DFT results

gas-phase dissociative ionization e⁻ + AlMe(acac) → AlMe + acac⁺ (rearranged) + 2 e⁻, acac: acetylacetonato; r2SCAN-D4//ωB97X-D3(BJ) (remark: not checked against measurements); thermochemical threshold energy at 0 K: 12.73 eV
ReO2(NH2)⁻ formation by electron attachment to gas-phase ReO3(NH2) with loss of a neutral oxygen atom; CCSD(T)//ωB97X-D3(BJ) (remark: not checked against measurements; a large triples correction); thermochemical threshold energy at 0 K: 4.26 eV
gas-phase dissociative electron attachment e⁻ + Zr(OtBu) → Zr + OtBu⁻; B2GP-PLYP-D3(BJ)//ωB97X-D3(BJ) (remark: not checked against measurements; spin-contaminated; an atom's spin-orbit lowering may be too small); thermochemical threshold energy at 0 K: 3.18 eV
the gas-phase ion-pair formation e⁻ + CuCp(N2) → CuCp⁻ + N2⁺ + e⁻; ωB97M-V//ωB97X-D3(BJ) (remark: not checked against measurements; a structure keeps a stray imaginary mode); thermochemical threshold energy at 0 K: 16.16 eV
I⁻ production by DEA to gas-phase BCl2I with BCl2 as the neutral fragment; CCSD(T)//ωB97X-D3(BJ) (remark: not checked against measurements); thermochemical threshold energy at 0 K: 0.42 eV
gas-phase dissociative ionization e⁻ + TiCl3(OMe) → TiCl2(OMe) + Cl⁺ + 2 e⁻; ωB97M-V//ωB97X-D3(BJ) (remark: not checked against measurements); thermochemical threshold energy at 0 K: 16.77 eV
gas-phase ion-pair formation e⁻ + SnCl4(thf) → SnCl4⁻ + THF⁺ + e⁻, thf: tetrahydrofuran; ωB97M-V//ωB97X-D3(BJ) (remark: not checked against measurements); thermochemical threshold energy at 0 K: 7.37 eV
gas-phase dissociative ionization e⁻ + ZrCp(NMe2)2 → Zr(NMe2)2 + Cp⁺ + 2 e⁻; ωB97M-V//ωB97X-D3(BJ) (remark: not checked against measurements; a ground state's spin is unsure; spin-contaminated); thermochemical threshold energy at 0 K: 12.82 eV
gas-phase ion-pair formation e⁻ + HfCl(NMe2) → HfCl⁺ + NMe2⁻ + e⁻; r2SCAN-D4//ωB97X-D3(BJ) (remark: not checked against measurements; the spin-orbit correction may lower a closed shell slightly too much); thermochemical threshold energy at 0 K: 10.50 eV
the gas-phase dissociative electron attachment e⁻ + C2H5Br → CH3CHBr + H⁻, parent molecule: bromoethane; CCSD(T)//ωB97X-D3(BJ) (remark: not checked against measurements); thermochemical threshold energy at 0 K: 3.46 eV
SbOCl⁺ + Cl + 2e⁻ channel in electron ionization of gaseous SbOCl2; B2GP-PLYP-D3(BJ)//ωB97X-D3(BJ) (remark: not checked against measurements); thermochemical threshold energy at 0 K: 11.62 eV
GeCl2(NH2)⁺ + Cl + 2e⁻ channel in electron ionization of gaseous GeCl3(NH2); CCSD(T)//ωB97X-D3(BJ) (remark: not checked against measurements); thermochemical threshold energy at 0 K: 11.53 eV
the gas-phase ion-pair formation e⁻ + SiCl2BrI → SiCl2Br⁺ + I⁻ + e⁻; ωB97M-V//ωB97X-D3(BJ) (remark: not checked against measurements); thermochemical threshold energy at 0 K: 7.78 eV
gas-phase ion-pair formation e⁻ + n-C6H14 → CH3CHCH2CH2CH2CH3⁺ + H⁻ + e⁻, parent molecule: hexane; PBE0-D3(BJ)//ωB97X-D3(BJ) (remark: not checked against measurements); thermochemical threshold energy at 0 K: 10.39 eV
capture of a free electron by vapor-phase WO(NH2) with dissociation to WO⁻ + NH2; B2GP-PLYP-D3(BJ)//ωB97X-D3(BJ) (remark: not checked against measurements); thermochemical threshold energy at 0 K: 3.03 eV
electron-attachment-induced dissociation of gaseous TiS into Ti⁻ and a neutral sulfur atom; r2SCAN-D4//ωB97X-D3(BJ) (remark: not checked against measurements); thermochemical threshold energy at 0 K: 4.70 eV
CBr2⁺ + Cl + 2e⁻ channel in electron ionization of gaseous CClBr2; CCSD(T)//ωB97X-D3(BJ) (remark: not checked against measurements); thermochemical threshold energy at 0 K: 11.69 eV
F⁻ production by DEA to gas-phase MoF3(NH2) with MoF2(NH2) as the neutral fragment; PBE0-D3(BJ)//ωB97X-D3(BJ) (remark: not checked against measurements); thermochemical threshold energy at 0 K: 1.27 eV
capture of a free electron by vapor-phase Ge(SiCl3)Cl3 with dissociation to GeCl3⁻ + SiCl3; PBE0-D3(BJ)//ωB97X-D3(BJ) (remark: not checked against measurements); thermochemical threshold energy at 0 K: -0.91 eV
the gas-phase dissociative ionization e⁻ + SnHI2 → SnI2⁺ (rearranged) + H + 2 e⁻; ωB97M-V//ωB97X-D3(BJ) (remark: not checked against measurements); thermochemical threshold energy at 0 K: 9.99 eV
gas-phase dissociative ionization e⁻ + BMe2(AsH3) → BMe(AsH3)⁺ + CH3 + 2 e⁻; r2SCAN-D4//ωB97X-D3(BJ) (remark: not checked against measurements; the neutral has a lower form); thermochemical threshold energy at 0 K: 9.98 eV
H⁻ production by DEA to gas-phase SO2H2 with HSO2 as the neutral fragment; B2GP-PLYP-D3(BJ)//ωB97X-D3(BJ) (remark: not checked against measurements); thermochemical threshold energy at 0 K: 2.37 eV
electron-impact ion-pair formation from gas-phase ZrCl3(OCH2CF3) yielding ZrCl3⁺ and OCH2CF3⁻; PBE0-D3(BJ)//ωB97X-D3(BJ) (remark: not checked against measurements); thermochemical threshold energy at 0 K: 10.31 eV
gas-phase dissociative ionization e⁻ + HfF4(OMe2) → HfF3(OMe2) + F⁺ + 2 e⁻; B2GP-PLYP-D3(BJ)//ωB97X-D3(BJ) (remark: not checked against measurements); thermochemical threshold energy at 0 K: 24.40 eV
electron-induced dipolar dissociation (DD) of an isolated AsF molecule into As⁺ and F⁻; B2GP-PLYP-D3(BJ)//ωB97X-D3(BJ) (remark: not checked against measurements; an atom's spin-orbit lowering may be too small); thermochemical threshold energy at 0 K: 10.50 eV
FeCl2⁺ + Cl + 2e⁻ channel in electron ionization of gaseous FeCl3; ωB97M-V//ωB97X-D3(BJ) (remark: not checked against measurements); thermochemical threshold energy at 0 K: 12.52 eV
gas-phase dissociative electron attachment e⁻ + InEtCl → InCl + C2H5⁻; CCSD(T)//ωB97X-D3(BJ) (remark: not checked against measurements); thermochemical threshold energy at 0 K: 0.63 eV
GaH2⁻ formation by electron attachment to gas-phase GaH3 with loss of a neutral hydrogen atom; ωB97M-V//ωB97X-D3(BJ) (remark: not checked against measurements); thermochemical threshold energy at 0 K: 2.22 eV
the gas-phase dissociative electron attachment e⁻ + TiF2(NH2) → TiF(NH2)⁻ + F; PBE0-D3(BJ)//ωB97X-D3(BJ) (remark: not checked against measurements); thermochemical threshold energy at 0 K: 5.82 eV
the gas-phase dissociative electron attachment e⁻ + Sn(NCO)4 → Sn(NCO)3⁻ + NCO; PBE0-D3(BJ)//ωB97X-D3(BJ) (remark: not checked against measurements); thermochemical threshold energy at 0 K: -0.78 eV
the gas-phase dissociative electron attachment e⁻ + MoO2(NEtMe) → MoO2⁻ + NEtMe; B2GP-PLYP-D3(BJ)//ωB97X-D3(BJ) (remark: not checked against measurements); thermochemical threshold energy at 0 K: 2.15 eV
gas-phase dissociative ionization e⁻ + nPrCHO → CH3CH2CH2CO + H⁺ + 2 e⁻, parent molecule: butanal; PBE0-D3(BJ)//ωB97X-D3(BJ); thermochemical threshold energy at 0 K: 17.28 eV